First-principles data

trigonal HfTi2SiC4 (P3m1, No. 156) by DFT-LDA → calculated min. direct gap 0.947 eV
tetragonal In4GeSb2Se (I-42m, No. 121) by HSE → calculated electronic band gap 0.23 eV